{"compound": "CsCu2TaS4", "space_group": "Ama2", "method": "r²SCAN+rVV10", "modulus of rigidity [GPa]": 11, "Young's modulus [GPa]": 30}
{"compound": "LaPdIn", "space_group": "P-62m", "method": "r²SCAN", "modulus of rigidity [GPa]": 24, "Young's modulus [GPa]": 65}
{"compound": "AgCuZnSiS₄", "space_group": "I-4", "method": "r²SCAN+rVV10", "modulus of rigidity [GPa]": 27, "Young's modulus [GPa]": 73}
{"compound": "Sc₃Hf₆Ti₃AsTe₂₃", "space_group": "P31m", "method": "r²SCAN", "modulus of rigidity [GPa]": 14, "Young's modulus [GPa]": 35}
{"compound": "La₄Ge₄O₅N₆", "space_group": "P2₁3", "method": "PBEsol", "modulus of rigidity [GPa]": 39, "Young's modulus [GPa]": 105}
{"compound": "NaCa3ZnAsSe3", "space_group": "P4/nmm", "method": "r²SCAN+rVV10", "modulus of rigidity [GPa]": 34, "Young's modulus [GPa]": 82}
{"compound": "Ni₂CoSi", "space_group": "P4/mmm", "method": "r²SCAN", "modulus of rigidity [GPa]": 128, "Young's modulus [GPa]": 324}
{"compound": "Hf₁₀Ta₂Be₄HgSi₈Te₄", "space_group": "P2/m", "method": "r²SCAN+rVV10", "modulus of rigidity [GPa]": 42, "Young's modulus [GPa]": 98}